Calculated properties

crystal  system  theory  remark  vertical transition level relative to the a-ZrO2 valence band maximum, q = +1 → 0 [eV]  ionic relaxation energy in charge state 0 after a vertical transition from charge state +1 [eV]  vertical transition level relative to the a-ZrO2 valence band maximum, q = 0 → +1 [eV]  ionic relaxation energy in charge state +1 after a vertical transition from charge state 0 [eV]  ΔQ (+1/0) [amu^½ Å]
a-ZrO2/a-Al2O3 interface with a nearby oxygen vacancy  4.2 Å into the amorphous Al2O3 from interface 2, at a site bonded to 3 Al  HSE06  one site in one model; a metastable level; this method missed its lab check; includes rebonding  5.13  1.74  1.34  2.05  8.8